1. stepped H-covered Si(001)-(2×1) with SB steps of the rebonded type, reaction BH3(g) + H* → BH2* + H2(g) (exchange with a surface group; the two bonds swap partners) at a surface Si atom that is rebonded to a step, surface supercell of 4.73 nm²: ωB97M-V//r²SCAN+rVV10 with a CCSD(T) cluster correction (remark: not checked against measurements; a higher saddle may lie on the way; the saddle covers only a later part of the step) barrier height referenced to the adsorbed state 0.58 eV, energy of the transition state above the separated reactants -0.01 eV
2. amorphous SiO2 with 4.1 OH per nm², reaction [C2H3O2]* + Mo(C6H6)2 → [C2H3O2]Mo(C6H6)* + C6H6 at a full inhibitor layer of acetic acid (bound by AcOH + OH* → C2H3O2* + H2O; 3.4 per nm²), less one molecule per cell,, 1.45 nm² cell: optB88-vdW//r²SCAN+rVV10 (remark: not checked against measurements; from a constrained structure, not a true saddle; one patch of a glass that a learned potential made; the slab has a lower form) surface reaction barrier starting from the adsorbed state 1.59 eV
3. clean TiN(100) surface, reaction SiMe3Cl → C3H8ClSi* + H* (by C-H scission, with the H going to the surface's N; SiMe3Cl = chlorotrimethylsilane), supercell area of 1.16 nm²: r²SCAN+rVV10 (remark: this method missed its lab check on barriers; its electronic state is in doubt) surface reaction barrier starting from the adsorbed state 1.07 eV, saddle-point energy relative to the isolated reactants 0.36 eV
4. β-Si3N4 (0001) surface with NH2 and NH densities of 6.0 and 6.0 nm⁻², respectively, reaction N-H* + SiMe3(NMe2) → N-SiMe2(NMe2)* + CH4 (first ligand exchange), surface supercell of 1.50 nm²: rev-vdW-DF2//r²SCAN+rVV10 (remark: r2SCAN+rVV10 missed its lab check on barriers) barrier height referenced to the adsorbed state 2.47 eV, energy of the transition state above the separated reactants 1.97 eV, ΔE‡_rev (adsorbed products) 2.98 eV, overall energy barrier including desorption (largest rise from any state to a later one) 2.47 eV